Simulation summary

We ran r2SCAN+U on Ba4CaCu2Cr4F28 (C2) and found that its electron DOS mass m_de is 14 m0, its effective DOS N_c (T = 300 K) is 1.3e+21 cm⁻³, its energy difference from the first conduction band to the next with the same spin is 0.02 eV, its opposite-spin CB edge relative to the overall CB minimum is 2.44 eV, its effective hole mass for density of states calculations is 13 m0 and its N_V (300 K) is 1.1e+21 cm⁻³.